Ti3Co3Ge2Si (P-62m) by AM05 -> DOS within ~0.2 eV of EF 0.839 states/eV per atom, largest single-site spin moment (m_max) 0.000 μB
monoclinic PtCoGa (C2/m, no. 12) by r2SCAN -> DOS within ~0.2 eV of EF 0.563 states/eV per atom, spin polarisation in the vicinity of the Fermi level -53.23 %, largest single-site spin moment (m_max) 1.693 μB
trigonal Pb₄CGe₃ (P3m1, no. 156) by LDA -> DOS within ~0.2 eV of EF 0.292 states/eV per atom
monoclinic SnMoS₂Se₂ (Pm, no. 6), at a pressure of 8 GPa by rVV10 -> DOS within ~0.2 eV of EF 0.475 states/eV per atom
fcc Ir (Fm-3m), +3% shear strain between [110] and [001] by HSE06 -> DOS within ~0.2 eV of EF 0.664 states/eV per atom, Fermi-surface average of vF 10.28 10⁵ m/s
cubic SrCaZrVO₆ (F4̄3m, no. 216) by vdW-DF-C09 -> DOS within ~0.2 eV of EF 0.313 states/eV per atom, spin polarisation in the vicinity of the Fermi level 86.32 %, largest single-site spin moment (m_max) 0.863 μB
Si4CSn3 (Pmm2) by HSE06 -> DOS within ~0.2 eV of EF 0.049 states/eV per atom
La2Pd4Pt2Ga (C2/m) by WC -> DOS within ~0.2 eV of EF 0.384 states/eV per atom
orthorhombic TaW₅Mo (Fmm2, no. 42), -3% equibiaxial strain in (001) by PBEsol -> DOS within ~0.2 eV of EF 0.440 states/eV per atom, strain energy 50.39 meV per atom, avg. in-plane stress (+ = tension) -17.70 GPa
orthorhombic YRuPt (Imma, no. 74) by r2SCAN -> DOS within ~0.2 eV of EF 0.673 states/eV per atom
MoIrAu (P21/m) by HSE06 -> DOS within ~0.2 eV of EF 0.343 states/eV per atom, GH 76.81 GPa, Hill Young's modulus EH 211.0 GPa, Poisson's ratio (Voigt–Reuss–Hill average) 0.373, polycrystalline longitudinal elastic wave velocity vl 4.652 km s⁻¹, transverse wave speed cT in a polycrystalline solid 2.091 km s⁻¹
tetragonal UBiTe (P4/nmm, no. 129), +1% equibiaxial strain in (001) by mBEEF -> DOS within ~0.2 eV of EF 0.945 states/eV per atom, spin polarisation in the vicinity of the Fermi level 78.53 %, largest single-site spin moment (m_max) 2.710 μB